DFT results

wolframite-type GaTaO4 (P2/c); r2SCAN; m_h* (Fröhlich model): 2.8 m_0; Frohlich mass (electron): 1.0 m_0
Al2GeO4F2 (Pnma); r2SCAN; phonon free energy F_ph(50 K): 84 meV atom⁻¹; phonon free energy F_ph(100 K): 84 meV atom⁻¹; phonon free energy F_ph(200 K): 79 meV atom⁻¹; phonon free energy F_ph(298 K): 68 meV atom⁻¹; phonon free energy F_ph(600 K): 2 meV atom⁻¹; phonon free energy F_ph(1000 K): -138 meV atom⁻¹
orthorhombic strontium hydroxide (Pnma, no. 62), hole carriers; r2SCAN with spin–orbit coupling; thermopower S with 1e+18 carriers/cm³ at 300 K: 717 μV/K; thermopower S with 1e+19 carriers/cm³ at 300 K: 518 μV/K; thermopower S with 1e+20 carriers/cm³ at 300 K: 320 μV/K; thermopower S with 1e+21 carriers/cm³ at 300 K: 129 μV/K
orthorhombic Sc2SeS2 (Immm, no. 71), electrons as charge carriers; HSE06 with spin–orbit coupling; max. power factor/τ (Seebeck magnitude ≥ 100 μV/K, T = 300 K): 9.3 ×10¹⁰ W/(m K² s)